Computed values

Crystal	Case	Theory	Remark	Electric quadrupole interaction constant C_Q(⁶⁷Zn) [MHz]	Asymmetry parameter η of the electric field gradient tensor
amorphous InGaZnO4 of low density (4.75 g/cm³)	Zn atom (bonded to 4 O; 2.47 Å from the defect) at interstitial H (charge -1; as a hydroxyl; nearest metals Ga at 2.3 Å, Zn at 2.5 Å, Ga at 2.7 Å, Ga at 2.8 Å and Zn at 3.0 Å)	r²SCAN	such values missed their lab check; a learned potential made the glass; it may ionize in a larger cell; metals trap two of the electrons, and in HSE06 such forms are almost never as stable as charge +1; includes a lasting rearrangement of the glass	18.1	0.27